O5Ta2 (#139) by GGA-PBE => energy relative to the Pmmn phase 110.1 meV atom⁻¹
BaO3Ti (#99), fixed PbTiO3 cell by GGA-PBE => average distance from each atom to its closest neighbor 2.052 Å, mean Ba-site bond distance (CN = 8) 2.768 Å
TaNb2VC2 (Cm), +3.6% uniaxial strain along [100], other dimensions held by r²SCAN => density of states within about 0.2 eV of the Fermi energy 0.296 states/eV per atom, strain energy per atom 17.57 meV atom⁻¹, uniaxial stress (tension positive) 11.73 GPa
ordered Cd0.5Mg0.5Br2, 2D sheet by GGA-PBE => average distance from each atom to its closest neighbor 2.730 Å, distance between the outermost atomic planes 3.110 Å, unit-cell parameter a 3.963 Å, lattice parameter b 6.892 Å, mean Mg-site bond distance (CN = 6) 2.719 Å
Al6As2P3Sb (#8) by GGA-PBEsol (remark: doubtful: it relaxed to a cell whose proportions differ from the given one's by over 8%) => CBM effective mass 0.32 mₑ
ordered Hf0.5Ti0.5Se2 (#115), at 4 GPa by PET-OMAD-S (machine-learned potential) => mean atomic volume 20.9 A^3/atom
CrGeNa2O5 (#18) by PBE+U => heat of formation -2.06 eV atom⁻¹
ordered HgS0.8Se0.2 (#119) by Stillinger-Weber (force field) => bulk modulus K 65 GPa
AlLuNiRe (#216), (001) plane strained biaxially by +3.6%, remaining dimensions unchanged by GGA-PBEsol => calculated VBM–CBM gap 0.00 eV
LaPdInO4 (I4mm) by GGA-PBE => heat of formation -1.69 eV atom⁻¹
rock-salt GaN (Fm-3m) by vdW-DF2 => bulk modulus K 140 GPa [measured: bulk modulus = 208 GPa (NaCl type, high-pressure phase, equation-of-state fit, high-pressure X-ray diffraction)]
BrINi (#160), biaxial ε_∥ = +1.5%, (0001) plane by rev-vdW-DF2 => unit-cell parameter a 3.854 Å, length of lattice vector c 18.17 Å, density ρ 5.659 g/cc, average distance from each atom to its closest neighbor 2.636 Å, shortest Ni–neighbor distance in the first coordination shell 2.610 Å, distance from Ni to its farthest first-shell neighbor 2.686 Å
O2Sc2Se (#139), at 15 GPa by HSE => calculated minimum direct energy gap 3.270 eV
SnGeP2 (I-42d) by GGA-PBEsol => heat of formation 0.13 eV atom⁻¹
HfSSe (#164) by vdW-DF-C09 => mean atomic volume 23.0 A^3/atom
AgNi (#166) by GGA-PBEsol => heat of formation 0.27 eV atom⁻¹
ordered Hf0.5Ti0.5N (#123), biaxial ε_∥ = +3%, (001) plane by PET-OMat-S (machine-learned potential) => mean atomic volume 11.3 A^3/atom
Hg3Mg3Se2Te4 (#156) by PET-MAD-S 1.6 (machine-learned potential) => bulk modulus K 41 GPa
O6SnSr2Ti (#123) by GGA-PBEsol => mean atomic volume 12.6 A^3/atom
fluorite O2Ti (#225) by PBEsol+U => calculated VBM–CBM gap 1.73 eV [measured: O2Ti (anatase, I41/amd): band gap = 3.2 eV]
MnO9Sr3Ta2 (#164) by PBE+U => magnetic moment per atom 0.33 Bohr magnetons per atom
B3In3Sc (#160), (0001) plane strained biaxially by +4.5%, remaining dimensions unchanged by GGA-PBEsol => density of states within about 0.2 eV of the Fermi energy 0.415 states/eV per atom, strain energy per atom 33.17 meV atom⁻¹, mean in-plane stress σ_∥ (positive = tensile) 5.379 GPa
MoN4Zr3 (#65), uniaxial [010] strain of +0.75% by r²SCAN => density of states within about 0.2 eV of the Fermi energy 0.278 states/eV per atom
Hf3Se8Ta2Te2 (#156) by PBE+D3(BJ) => density of states within about 0.4 eV of the Fermi energy 0.381 states/eV per atom
GdGa2AlO6 (Cm) by MACE-MPA-0 (machine-learned potential) (remark: without LO-TO splitting) => maximum zone-center phonon frequency (no LO-TO splitting) 745 cm⁻¹
Al2CoNi (#225) by GGA-PBEsol => magnetic moment per atom 0.20 Bohr magnetons per atom
MoS2SnTe2, 2D sheet, fixed MoReS2Te2 cell by GGA-PBEsol => density of states within about 0.2 eV of the Fermi energy 0.453 states/eV per atom
Pb2CoZnS4 (P4/mmm), at 1 GPa by GGA-PBEsol => density of states within about 0.2 eV of the Fermi energy 0.573 states/eV per atom, electron spin polarization in an energy window around E_F -73.50 %, max. atomic spin moment m_s 1.353 Bohr magnetons
SSeTeZn3 (#156), biaxial ε_∥ = -0.75%, (0001) plane by GGA-PBE => ε_⊥ (normal to the (0001) plane) 0.443 %
AsGaInP (#156), uniaxial [0001] strain of -1% by PET-MAD-S 1.6 (machine-learned potential) => mean atomic volume 24.1 A^3/atom
t-O2Zr by GGA-PBE => CBM effective mass 0.79 mₑ
GeO3Ti (#38) by PBE+U => calculated minimum direct energy gap 2.571 eV